Computed values

rev-vdW-DF2//r2SCAN+rVV10 run on Ru(0001) (clean surface), reaction Ru(EtCp)2 → C14H17Ru* + H* (by C-H scission; Ru(EtCp)2 = bis(ethylcyclopentadienyl)ruthenium) at a full inhibitor layer of pentanenitrile (bound by BuCN → C5H8N* + ½ H2; 2.5 per nm²), surface cell area 1.57 nm² (remark: not checked against measurements; an unconfirmed saddle) finished: apparent activation energy relative to the separated reactants = 0.32 eV, Ea from the adsorbed state = 1.09 eV, transition-state destabilization by the inhibitor (positive if raised), inhibited minus uninhibited surface at their respective best sites = 2.15 eV
r2SCAN+rVV10//rev-vdW-DF2 run on CO2 on the Al/Ir-terminated (110) surface of IrAl (remark: the same calculation in rev-vdW-DF2 missed its lab check on binding energies) finished: harmonic Gibbs free energy of adsorption at 10 Pa and 200 °C = 0.54 eV, harmonic Gibbs free energy of adsorption at 10 Pa and 300 °C = 0.80 eV, harmonic Gibbs free energy of adsorption at 10 Pa and 400 °C = 1.05 eV
CCSD(T)//ωB97X-D3(BJ) run on gas-phase dissociative ionization e⁻ + nPrCHO → CH2CHO⁺ (rearranged) + C2H5 + 2 e⁻, parent molecule: butanal finished: thermochemical threshold at 0 K = 12.56 eV
r2SCAN-D4//ωB97X-D3(BJ) run on CF3O + H channel of gas-phase CF3OH dissociation, parent molecule: trifluoromethanol (remark: not checked against measurements) finished: BDE(0 K) = 4.81 eV
HSE06-D3(BJ)//r2SCAN+rVV10 run on amorphous HfO2 with 6.7 OH per nm², reaction [C2H5O]* + Hf(NMe2)4 → NMe2* + [C2H5O]Hf(NMe2)3 (Hf(NMe2)4 = tetrakis(dimethylamido)hafnium) at a full inhibitor layer of ethanol (bound by EtOH + OH* → C2H5O* + H2O; 5.9 per nm²), less one molecule per cell,, 1.19 nm² cell (remark: not checked against measurements; one patch of a glass that a learned potential made) finished: adsorbed-product state energy with respect to the isolated reactants = -0.71 eV, overall reaction energy, separated reactants to separated products = 0.24 eV
ωB97M-V//ωB97X-D3(BJ) run on gaseous HfCp2, name: bis(cyclopentadienyl)hafnium (remark: a ground state's spin is unsure; more diffuse functions might bind the anion more) finished: anion relaxation energy (E_relaxed − E_neutral geometry) = -0.01 eV
ωB97M-V//ωB97X-D3(BJ) run on the gas-phase dissociative ionization e⁻ + SbH2Me → SbH2 + CH3⁺ + 2 e⁻ (remark: not checked against measurements) finished: thermochemical threshold at 0 K = 12.12 eV
transition-state theory on ωB97M-V//r2SCAN+rVV10 run on amorphous SiO2 surface bearing 4.1 OH groups per nm², HfCl4 adsorbed on a full inhibitor layer of dichlorodimethylsilane (bound by SiMe2Cl2 + H* → SiC2H6Cl* + HCl; 2.8 per nm²), 10 Pa gas pressure, 1.45 nm² cell (remark: not checked against measurements; one patch of a glass that a learned potential made; the slab has a lower form; with estimated vibrations) finished: log10 θeq of the intact molecule at 250 °C, neglecting reactions = -7.9
DD-RSH-CAM run on alpha-Al2O3 in R-3c, Sc on Al's site (remark: this charge state isn't settled) finished: Sc–O nearest-neighbour bond length for charge +2 = 1.90 Å, off-center displacement of Sc (charge state +2) = 0.26 Å, Sc–O nearest-neighbour bond length for charge +1 = 1.97 Å, off-center displacement of Sc (charge state +1) = 0.11 Å, Sc–O nearest-neighbour bond length for charge 0 = 1.98 Å, off-center displacement of Sc (charge state 0) = 0.10 Å
ωB97M(2)//PBE0-D3(BJ) run on the gas-phase reaction Ta2Br10 → 2 TaBr5 (remark: not checked against measurements) finished: heat of dissociation at 298 K = 74.5 kJ mol⁻¹
B2GP-PLYP-D3(BJ)//ωB97X-D3(BJ) run on gas-phase dissociative ionization e⁻ + FeCp(SiH3)(CO)2 → Fe(SiH3)(CO)2⁺ + Cp + 2 e⁻ (remark: not checked against measurements; the double hybrid and the other functionals disagree) finished: thermochemical threshold at 0 K = 12.92 eV
rev-vdW-DF2//r2SCAN+rVV10 run on 2×1-reconstructed clean Si(001) surface at +3.0% biaxial in-plane strain, reaction As (second layer) + Si (top layer) → As (top layer) + Si (second layer) (direct exchange between the top two layers; the two bonded atoms swap places directly, with no adatom or vacancy to help), 2.51 nm² supercell (remark: not checked against measurements; a bare dimer is flat rather than buckled in some state; a structure isn't fully relaxed; its electronic state is in doubt; on this stretched face a flat dimer may be lower) finished: reaction energy ΔE = -0.51 eV
scalar-relativistic CCSD(T) run on single gas-phase pair of neutral Al and Ni atoms, lowest-lying state found, central collision (b = 0), energy in the centre-of-mass frame (remark: not checked against measurements; less sure, as one determinant describes the pair poorly) finished: distance of closest approach at 100 eV = 0.874 Å
transition-state theory on optB88-vdW//r2SCAN+rVV10 run on bare Mo(110), tetrakis(dimethylamido)hafnium adsorbed on a full inhibitor layer of acetic acid (bound by AcOH → C2H3O* + O* + ½ H2; 3.9 per nm²), less one molecule per cell,, 1.54 nm² cell (remark: not checked against measurements; with estimated vibrations) finished: molecular desorption activation energy from the local Arrhenius slope at 250 °C = 1.76 eV, log10(k_des/s⁻¹) for molecular desorption at 150 °C = 2.1, log10(k_des/s⁻¹) for molecular desorption at 250 °C = 6.1, log10(k_des/s⁻¹) for molecular desorption at 350 °C = 8.8
scalar-relativistic PBE0 run on single gas-phase pair of neutral I and W atoms, lowest potential curve found, separated-atom asymptote set to zero (remark: not checked against measurements; lacks spin-orbit coupling, which matters here) finished: interaction energy ΔE_int at 2 Å = 2.000 eV, interaction energy ΔE_int at 2.2 Å = -1.423 eV, interaction energy ΔE_int at 2.4 Å = -2.756 eV
r2SCAN + dilute-defect thermodynamics run on monoclinic Al8Mo3 in C2/m, Mo vacancy, 2-fold Wyckoff position with site symmetry 2/m, cell angle β = 101° (remark: this method missed its lab check on diffusion in compounds; uses lower magnetic states in which it wasn't relaxed) finished: effective defect formation energy E_f,eff from the local Arrhenius slope of concentration at 300 °C, stoichiometric compound = 1.87 eV, apparent defect formation energy at 300 °C, 0.2 at.% excess Al = 0.31 eV, apparent defect formation energy at 300 °C, 0.2 at.% excess Mo = 3.24 eV
ωB97M-V//ωB97X-D3(BJ) run on gaseous Ru(CO)(PF3), name: carbonyl(trifluorophosphine)ruthenium (remark: not checked against measurements) finished: negative-ion vertical detachment energy = 2.30 eV
B3LYP-D4/C-PCM run on fourth transition state in the aqueous cleavage of the Si-N bond of SiF3-NHSiH3 (a cluster model of silicon nitride) by H2F3⁻, 3 further explicit waters, etchant at 1 mol/L, associative path; at this point: H transfer finished: internuclear distance of the scissile Si–N bond to the leaving group = 1.978 Å, unsigned wavenumber of the imaginary mode = 476 cm⁻¹
transition-state theory on RPBE//r2SCAN+rVV10 run on otherwise clean Si(001)-2×1 with an in-plane strain of +3.0%, reaction SiH2Cl* → SiHCl* + H* (decomposition of an adsorbed fragment; the group's H moves to a surface Si atom that is three or more bonds from its site, and its Si atom bonds to a surface Si atom that is two bonds from its site) at the two atoms of one dimer (Si-SiH2Cl and Si-Cl), 2.51 nm² supercell (remark: r2SCAN+rVV10 missed its lab check on barriers; a bare dimer is flat rather than buckled in some state; a lower path may exist; on this stretched face a flat dimer may be lower) finished: common logarithm of the reaction rate constant over the barrier (s⁻¹) at T = 400 °C = 3.4, common logarithm of the reaction rate constant over the barrier (s⁻¹) at T = 600 °C = 5.6, common logarithm of the reaction rate constant over the barrier (s⁻¹) at T = 800 °C = 7.1, common logarithm of the reaction rate constant over the barrier (s⁻¹) at T = 1000 °C = 8.0
r2SCAN+rVV10 run on Si2Cl6 adsorbed on bare NiAl(110), coverage 1.08 per nm², intact (remark: at best metastable, as a reacted form is lower in r2SCAN+rVV10) finished: E_def(surface) = 0.00 eV, deformation energy of the adsorbate = 0.07 eV, ΔE_int of the deformed adsorbate and slab = -0.54 eV, nonlocal dispersion component of E_ads = -0.43 eV
PBEsol run on B-doped wurtzite Al0.67Sc0.33N with B on 12.5% of cation sites, fully relaxed, one Al26Sc16B6N48 SQS, uniform switching through the layered hexagonal (P6_3/mmc) structure finished: spontaneous polarisation along c, taken as half the switched charge = 99.7 μC/cm2
PBEsol run on Ruddlesden-Popper Ca2TiO4, stress-free, space group Pbca, the ideal Ruddlesden-Popper cell's axes a ≤ b (remark: the same calculation in PBEsol on the r2SCAN+rVV10 structure missed its lab check) finished: ε∞ along a = 5.13, optical dielectric constant along the b axis = 5.13, optical dielectric constant along the c axis = 4.80
rev-vdW-DF2 run on elementary step Ir(CH2CHCH2)3* + O* → Ir(CH2CHCH2)2(CH2CCH2)* + OH* on Ir(111) (remark: this method puts whole depositions too far uphill) finished: reaction energy relative to isolated adsorbed species, without coadsorbate interactions = -2.67 eV
HSE06 run on wurtzite AlN in P63mc, Co on Al's site, charge -1, 3 unpaired electrons finished: Co self-force constant along the softest principal axis = 12.2 eV/Å², intermediate principal on-site spring constant k_mid of cobalt = 13.7 eV/Å², maximum principal value of the onsite force-constant tensor Φii of the cobalt atom = 13.7 eV/Å²
r2SCAN run on hcp Zn in P63/mmc (remark: not checked against measurements) finished: Fermi surface area (both spin channels included) = 32.4 Å⁻², vF (Fermi-surface average) = 16.4 ×10⁵ m/s, density of states at the Fermi level = 0.187 states/(eV atom)
B2GP-PLYP-D3(BJ)//ωB97X-D3(BJ) run on gas-phase DI channel e⁻ + SiHClI → 2e⁻ + SiHI⁺ + Cl (remark: not checked against measurements) finished: thermochemical threshold at 0 K = 11.97 eV
detailed balance with unit sticking on optB88-vdW//rev-vdW-DF2 run on NO adsorbed on Pt(111) (remark: the same calculation in rev-vdW-DF2 missed its lab check on binding energies) finished: log10 k_des(200 °C) in s⁻¹ = -3.6, log10 k_des(300 °C) in s⁻¹ = -0.1, log10 k_des(400 °C) in s⁻¹ = 2.4
transition-state theory on rev-vdW-DF2//r2SCAN+rVV10 run on clean TiN(100), reaction [C4H9O3P]H* + Hf(NMe2)4 → [C4H9O3P]Hf(NMe2)3* + HNMe2 (Hf(NMe2)4 = tetrakis(dimethylamido)hafnium) at a full inhibitor layer of butylphosphonic acid (bound by BuPO3H2 → PC4H10O3* + ½ H2; 5.6 per nm²), 10 Pa gas pressure, 1.78 nm² cell (remark: not checked against measurements; from a constrained structure, not a true saddle; with estimated vibrations) finished: log10 of the reactive sticking coefficient at 250 °C = -74.1
r2SCAN run on monoclinic zirconium(IV) oxide in P2_1/c, interstitial C atom, charge state +4 (remark: such values missed their lab check) finished: ΔEB(O 1s) w.r.t. perfect bulk (initial-state approx., 1 atom, 3.1 Å from defect center) = 0.77 eV, initial-state O 1s BE shift vs. pristine bulk (one atom at 3.2 Å from the defect center, lower-valued of 2 distinct environments there) = 0.87 eV, initial-state O 1s core-level binding energy shift relative to the pristine crystal for an atom 3.2 Å from the defect center (higher value of 2 inequivalent site types at that distance) = 0.97 eV, initial-state O 1s BE shift vs. pristine bulk (one atom at 3.3 Å from the defect center, lower-valued of 2 distinct environments there) = 0.81 eV, initial-state O 1s core-level binding energy shift relative to the pristine crystal for an atom 3.3 Å from the defect center (higher value of 2 inequivalent site types at that distance) = 0.91 eV, ΔEB(O 1s) w.r.t. perfect bulk (initial-state approx., 1 atom, 3.8 Å from defect center) = 0.98 eV
HSE06 run on polar orthorhombic HfO2 (space group 29) with a cation-site Ti fraction of 18.8%, cell and ions relaxed to zero stress, single Hf26Ti6O64 SQS cell, single-domain state, 1 along the long axis, 3 along P measured from the fluorite phase (remark: not checked against measurements; uncertain, as one strain is very soft) finished: piezoelectric tensor component d31 = -89.5 pm/V, piezoelectric tensor component d32 = 2.6 pm/V, piezoelectric tensor component d15 = -57.5 pm/V, piezoelectric tensor component d24 = 1.8 pm/V
r2SCAN-D4//ωB97X-D3(BJ) run on gas-phase ion-pair formation e⁻ + Zr(NH2)(NMe2) → Zr(NH2)⁺ + NMe2⁻ + e⁻ (remark: not checked against measurements; a ground state's spin is unsure) finished: thermochemical threshold at 0 K = 9.26 eV
rev-vdW-DF2 run on CH3N(CH3)CH2C(CH2)O adsorbed on δ-Ni2Si(100) (b < a < c setting) with Ni termination finished: net Bader charge of the adsorbate = -0.82 e, change in work function due to adsorption of one adsorbate per 1.05 nm² = -1.02 eV, ω_max of the adsorbate (harmonic) = 3123 cm⁻¹